Computed values

Q: What does PET-OMAD-S (machine-learned potential) give for ordered Sc0.8Al0.2N (space group C2/m)?
A: The volume per atom is 11 Å3/atom.

Task: estimate the PET-OMat-S (machine-learned potential) result for CaFe2S4 (space group I41/amd) (at p = 6 GPa).
Answer: volume per atom 16 Å3/atom